Simulation summary

- hydroxylated α-cristobalite SiO2(101) (single silanols, 4.9 OH/nm²), band of the umbrella of CH3 bonded to N (mixed with the antisymmetric deformation of CH3 bonded to N; 6 modes per cell) at the reacting site after the step Zr-O-H* + Hf(NMe2)4 → Zr-O-Hf(NMe2)3* + HNMe2 (earlier: ZrCl4 binds at O-H and loses Cl as HCl, then H2O replaces the grafted group's Cl with OH, releasing HCl (three times)), A_cell = 1.6 nm²: r2SCAN+rVV10 (remark: such values missed their lab check in r2SCAN+rVV10; the product may have lower forms) harmonic wavenumber of the lowest mode in the band 1420 cm⁻¹, harmonic vibrational frequency of the band's highest mode 1456 cm⁻¹